First-principles data

We ran r²SCAN on Ba(O2)3 (C2/c) and found that its density-of-states mass of conduction electrons is 6.7 m_e, its 300 K effective density of conduction-band states NC is 4.4e+20 cm^-3, its CB1–CB2 separation within the CBM spin channel is 0.00 eV, its spin splitting between the conduction band edges is 4.21 eV, its mh* is 2.4 m_e and its density-of-states mass md* for holes is 1.3 m_e.
We ran r2SCAN+rVV10 on K2TiGeS5 (Cmc21) and found that its density-of-states mass of conduction electrons is 3.8 m_e, its 300 K effective density of conduction-band states NC is 1.8e+20 cm^-3, its energy difference between the first and second conduction bands is 0.00 eV, its mh* is 1.2 m_e, its density-of-states mass md* for holes is 3.5 m_e and its effective DOS Nv (T = 300 K) is 1.6e+20 cm^-3.